{"compound": "hexagonal lanthanum(III) oxide", "space_group": "P-3m1, #164", "system": "interstitial Ta atom", "method": "HSE06 hybrid DFT", "remark": "a lower state may be missing; spin-orbit coupling matters here, and is left out; less sure for a partly filled d or f shell; r2SCAN misplaces the host's 4f levels; the host's gap may be too narrow; this method missed its lab check", "transition level above valence band (+1/0) [eV]": 4.28, "transition level below conduction band (+1/0) [eV]": 0.95}
{"compound": "one Ca atom inserted into a silicon-rich a-SiN:H network containing 13% hydrogen", "system": "mean over cells' lowest sites", "method": "PBEsol on r²SCAN geometries", "remark": "not checked against measurements; the glass is a bond-switching model; a charge between them is left out, as it didn't stay on the guest", "transition level above valence band (+2/0) [eV]": 0.99}
{"compound": "ordered Mg0.5Zn0.5O", "space_group": "Pmc2_1, #26", "system": "interstitial Co atom, an ordered alloy", "method": "DD-RSH-CAM", "remark": "a lower state may be missing; less sure for a partly filled d or f shell; the host's gap may be too wide; this method missed its lab check", "transition level above valence band (+3/+2) [eV]": 1.00, "transition level below conduction band (+3/+2) [eV]": 4.73, "transition level above valence band (+2/0) [eV]": 5.33, "transition level below conduction band (+2/0) [eV]": 0.40}
{"compound": "ordered AlSb0.125As0.875", "space_group": "F-43m, #216", "system": "Si at the Sb position, an ordered alloy", "method": "DD-RSH-CAM", "remark": "may be too deep; this method missed its lab check", "transition level above valence band (0/-1) [eV]": 0.37, "transition level below conduction band (0/-1) [eV]": 1.41}
{"compound": "rutile stannic oxide", "system": "N at the O position, net spin 2 μB at charge +1 and 1 μB at charge 0", "method": "r2SCAN meta-GGA", "remark": "one charge is never the lowest (negative U); one charge would lose its carrier to a band; this method missed its lab check", "transition level above valence band (+1/0) [eV]": -0.42, "transition level below conduction band (+1/0) [eV]": 2.20}
{"compound": "interstitial Ir in amorphous Hf2Si2O5N2", "system": "mean over cells' lowest sites", "method": "DD-PBE0 on r²SCAN geometries", "remark": "not checked against measurements; a learned potential made the glass", "transition level above valence band (+3/+1) [eV]": 1.85, "transition level above valence band (+1/0) [eV]": 2.75, "transition level above valence band (0/-1) [eV]": 3.06}
{"compound": "bixbyite In2O3", "space_group": "Ia-3", "system": "N on O's site next to a vacancy of In, on the In site with 6 O neighbours at a mean 2.19 Å, net spin 0 μB at charge +2 and 1 μB at charge +1", "method": "r2SCAN meta-GGA", "remark": "it has rearranged away from the named sites; one charge is never the lowest (negative U); this method missed its lab check", "transition level above valence band (+2/+1) [eV]": 1.53, "transition level below conduction band (+2/+1) [eV]": 0.13}
{"compound": "corundum (aluminium oxide)", "system": "Hf at the Al position adjacent to an interstitial H atom, in its lowest form at each charge", "method": "r2SCAN meta-GGA", "remark": "the pair may not be bound; not checked against measurements", "transition level above valence band (+2/0) [eV]": 3.37, "pressure coefficient of the transition level's height above the valence band (+2/0) [meV/GPa]": -12, "pressure coefficient of the transition level's depth below the conduction band (+2/0) [meV/GPa]": 62}
{"compound": "Ta3N5", "space_group": "Cmcm", "system": "Se on N's site, on the 8f site with 3 Ta neighbours at a mean 2.01 Å", "method": "DD-RSH-CAM", "remark": "this method missed its lab check", "transition level above valence band (+3/+1) [eV]": 1.12, "transition level below conduction band (+3/+1) [eV]": 1.19}
{"compound": "monoclinic HfO2", "space_group": "P21/c", "system": "Mg on Hf's site next to Nb on Hf's site, in its lowest form at each charge", "method": "r2SCAN meta-GGA", "remark": "its two charges lie on unlike sites or axes; not checked against measurements", "transition level above valence band (-1/-2) [eV]": 3.65, "pressure coefficient of the transition level's height above the valence band (-1/-2) [meV/GPa]": 29, "pressure coefficient of the transition level's depth below the conduction band (-1/-2) [meV/GPa]": -23}
{"compound": "BN", "space_group": "F-43m", "system": "C on B's site, net spin 1 μB at charge 0 and 0 μB at charge -1", "method": "r2SCAN meta-GGA", "remark": "one charge is never the lowest (negative U); this method missed its lab check", "transition level above valence band (0/-1) [eV]": 4.53, "transition level below conduction band (0/-1) [eV]": 0.47}
{"compound": "alpha-quartz silicon dioxide", "space_group": "P3_221, #154", "system": "P at the Si position adjacent to Sn at the Si position, in its lowest form at each charge", "method": "HSE06 hybrid DFT", "remark": "not checked against measurements", "transition level above valence band (+1/0) [eV]": 4.78, "pressure coefficient of the transition level's height above the valence band (+1/0) [meV/GPa]": 100, "pressure coefficient of the transition level's depth below the conduction band (+1/0) [meV/GPa]": 5}
{"compound": "WO3 (tungstic oxide)", "space_group": "P2_1/c, #14", "system": "interstitial Au atom", "method": "HSE06 hybrid DFT", "remark": "a lower state may be missing; spin-orbit coupling matters here, and is left out; less sure for a partly filled d or f shell; a charge may not be stable; the host's gap is unsure; this method missed its lab check", "transition level above valence band (+4/+3) [eV]": 0.18, "transition level below conduction band (+4/+3) [eV]": 2.99}
{"compound": "m-zirconium oxide", "system": "Ga at the Zr position, net spin 2 μB at charge +1 and 1 μB at charge 0, in a metastable form at charge +1", "method": "r2SCAN meta-GGA", "remark": "the same atoms are lower as another defect; one charge would lose its carrier to a band; the host itself traps this carrier about as well; this method missed its lab check", "transition level above valence band (+1/0) [eV]": -0.07, "transition level below conduction band (+1/0) [eV]": 4.22}
{"compound": "hexagonal gallium(III) nitride", "system": "B at the Ga position adjacent to Mg at the Ga position, in its lowest form at each charge", "method": "HSE06 hybrid DFT", "remark": "not checked against measurements", "transition level above valence band (0/-1) [eV]": 0.64, "pressure coefficient of the transition level's height above the valence band (0/-1) [meV/GPa]": -43, "pressure coefficient of the transition level's depth below the conduction band (0/-1) [meV/GPa]": 81}
{"compound": "wurtzite aluminium nitride", "space_group": "P6_3mc, #186", "system": "Cr at the Al position, net spin 3 μB at charge 0 and 4 μB at charge -1", "method": "r2SCAN meta-GGA", "remark": "this method missed its lab check", "transition level above valence band (0/-1) [eV]": 3.29, "transition level below conduction band (0/-1) [eV]": 1.62}